{"compound": "ZrTi5Pt4Ni2", "space_group": "Pm, #6", "method": "r2SCAN meta-GGA", "formation energy [eV per atom]": -0.8}
{"compound": "MgCd3STe3(11-20) slab", "space_group": "P3m1, #156", "system": "11.1 Å thick film", "method": "DFT-LDA", "computed smallest direct gap [eV]": 1.429}
{"compound": "MgTi2Nb(110) slab", "space_group": "P4/mmm, #123", "system": "4.7 Å thick film", "method": "mTASK", "remark": "doubtful: the run may have ended in a false, metastable or unconverged electronic or spin state", "electron work function [eV]": 3.3}
{"compound": "NiS6F2", "space_group": "C2/m", "system": "sheet, 2 layers", "method": "r²SCAN+rVV10", "remark": "not the ground state", "net magnetization [μ_B/atom]": 0.2}
{"compound": "NbWGe2Si2(100) slab", "space_group": "C2/m, #12", "system": "8.1 Å thick film", "method": "DFT (PBEsol)", "E_surf [J/m²]": 1.9}
{"compound": "La2Ir4InAs3", "space_group": "P-4m2, #115", "system": "neutral V_As defect (5-fold site), 30-atom supercell, referenced to the pure elements", "method": "r2SCAN meta-GGA", "formation energy [eV]": 3.1}
{"compound": "Cu3AsSe4", "space_group": "P-43m, #215", "system": "Si_As defect, on 1 of 8 sublattice sites", "method": "EV93", "average DOS within approximately ±0.4 eV of the Fermi level [states/eV per atom]": 0.460}
{"compound": "InGa6P2As5", "space_group": "Imm2", "system": "neutral As vacancy (site 1 of 5), 28-atom cell", "method": "r2SCAN meta-GGA", "mean outward displacement of first-shell atoms from the defect site [Å]": -0.187, "max. displacement of host atoms [Å]": 0.713}